Calculated properties

Al$_{2}$Cu [Immm], Ga-on-Al substitution, on 1 of 18 sublattice sites by DFT-LDA (remark: doubtful: it includes the strain energy of another functional's geometry) -> substitutional energy 0.1 eV
MgInAlO$_{4}$ [R3m], Si-on-Al substitution, on 1 of 4 sublattice sites by PBE+D3 (remark: doubtful: it includes the strain energy of another functional's geometry) -> substitutional energy 2.5 eV
Si$_{4}$Ge$_{3}$C [P$\bar{4}$3m], P-on-Ge substitution, on 1 of 12 sublattice sites by DFT (PBEsol) -> substitutional energy -0.4 eV
ordered Si$_{0.5}$Ge$_{0.25}$Sn$_{0.25}$ [R3m], Mg-on-Sn substitution, on 1 of 7 sublattice sites by PET-OMAD-S (machine-learned potential) -> substitutional energy 0.7 eV
Cd$_{2}$Al$_{5}$ [I4/mmm], Li-on-Cd substitution, on 1 of 10 sublattice sites by revPBE+D3(BJ) (remark: doubtful: it includes the strain energy of another functional's geometry) -> substitutional energy -1.0 eV
D023 HfAl$_{3}$, Sc-on-Hf substitution, on 1 of 10 sublattice sites by r2SCAN meta-GGA -> substitutional energy -0.1 eV
tetragonal GeO$_{2}$, Ga-on-Ge substitution, on 1 of 8 sublattice sites by PBE+D3 (remark: doubtful: it includes the strain energy of another functional's geometry) -> substitutional energy 1.0 eV
pyrite-type ZnSe2 [Pa-3], Br substituting for Se, 1 in 16 by SevenNet-l3i5+D3(BJ) (machine-learned potential) -> substitutional energy -0.2 eV
ZnSnP$_{2}$ [P$\bar{4}$m2], Ge-on-P substitution, on 1 of 16 sublattice sites by SevenNet-l3i5 (machine-learned potential) -> substitutional energy 0.7 eV
Ir$_{2}$Pd [I4/mmm], Ag-on-Ir substitution, -0.8% biaxial strain in the (001) plane, 1/18 doping by DFT (PBEsol) -> substitutional energy 1.1 eV
KNaTiF$_{6}$ [F$\bar{4}$3m], Cs-on-K substitution, on 1 of 4 sublattice sites by LAK (remark: doubtful: it includes the strain energy of another functional's geometry) -> substitutional energy 0.1 eV
TiSiO$_{4}$ [F$\bar{4}$3m], Sb-on-Si substitution, on 1 of 4 sublattice sites by DFT (PBEsol) -> substitutional energy 6.2 eV
Ge3SiO8 [C2/m], Sb substituting for Si, 1 in 4 by optB88-vdW (remark: doubtful: it includes the strain energy of another functional's geometry) -> substitutional energy 5.3 eV
GeSb$_{2}$Se$_{2}$Te$_{2}$, Bi-on-Te substitution (site 1 of 2) in a sheet, on 1 of 8 sublattice sites by r2SCAN+rVV10 -> substitutional energy 0.7 eV
TiHfCN [I$\bar{4}$m2], vanadium-on-Ti substitution, on 1 of 8 sublattice sites by DFT (PBEsol) -> substitutional energy 1.5 eV
Sr2Ni2SiGe [Pmm2], As substituting for Ge, 1 in 4 by PET-OMat-S (machine-learned potential) -> substitutional energy -0.9 eV